DFT results

Q: What does r2SCAN+rVV10 give for the removal of one surface atom as SiF3(g) on Si(110):H with one H on every top-layer Si atom, after uptake of 3.2 HF per nm² (1.25 nm² surface cell) (remark: not checked against measurements; a rebuilt layer, which a real surface needn't reach; an upper bound)?
A: The E$_{removal}$ (easiest site found, any ligands from the surface) is 3.02 eV.